## α-cristobalite SiO₂(101) surface with 4.9 single silanol groups per nm², band of the O-H stretch of OH bonded to Si (the lower in wavenumber of 2 such; one mode per cell) at the reacting site after the step O-H* + SiH2I2 → O-SiH2I* + HI, computational cell 1.6 nm² in area
rev-vdW-DF2 results
remark: the product may have lower forms
average length of the stretching bonds: 0.979 angstrom

## hydrogen-terminated silicon (100)-(2×1) with one hydrogen atom at each end of every dimer, band of the Si-B stretch of B bonded to two Cl and Si (mixed with the symmetric B-Cl stretch of Cl bonded to B; one mode per cell) at the reacting site after the step Si-H* + BCl3 → Si-BCl2* + HCl, computational cell 1.2 nm² in area
rev-vdW-DF2 results
remark: the product may have lower forms
average length of the stretching bonds: 2.007 angstrom